{"compound": "HfPtSi", "space_group": "Pnma", "system": "Ge substituting for Si, 1 in 8", "method": "PBEsol", "substitution energy E_sub [eV]": 0.59}
{"compound": "ScIrCoGa", "space_group": "F-43m", "system": "Zr_Sc center, substituted fraction x = 1/8", "method": "r²SCAN", "density of states within about 0.4 eV of the Fermi energy [states/eV per atom]": 0.399, "maximum site-projected spin moment [Bohr magnetons]": 0.951}
{"compound": "V2Mo2Al3", "space_group": "R-3m", "system": "neutral Mo_Al center (14-fold site), 28-atom supercell", "method": "vdW-DF-C09", "density of states within about 0.4 eV of the Fermi energy [states/eV per atom]": 0.681}
{"compound": "ordered Hf0.5Ti0.5Se1.25Te0.75", "space_group": "Pm", "system": "ultrathin sheet, 2L", "method": "LDA", "remark": "doubtful", "electron work function [eV]": 5.26}